## bare Ir(111), surface Ir atom (bonded to 9 Ir, and to Cl of the adsorbate; 0.1 Å above the adsorbate-free surface's top heavy atom; one of 2 alike) beside intact adsorbed AlCl3, coverage 0.98 per nm²
r²SCAN+rVV10 results
shortest Ir–Ir bond: 2.70 Å
longest Ir–Ir bond length: 2.79 Å
r(Ir_surf–Cl_ads): 2.46 Å